HSE06 run on tetragonal Pt2B (P4/mmm, no. 123) finished: calculated band gap Eg = 0.00 eV
BEEF-vdW run on monoclinic ordered CoTe0.5Se0.5S (Pm, no. 6), superlattice with 1/1 periodicity (remark: doubtful: the cells may be in different spin or electronic states, so their differences needn't come from the stated change) finished: DOS within ~0.4 eV of EF = 0.762 states/eV per atom
PBEsol run on tetragonal Pd3Pt4Fe (I4/mmm, no. 139) finished: cell volume per atom = 14.5 Å3/atom
MACE-MPA-0 (machine-learned potential) run on rhombohedral ordered RhAl0.5In0.5 (R-3m, no. 166), superlattice with 2/2 periodicity finished: enthalpy of formation = -0.71 eV per atom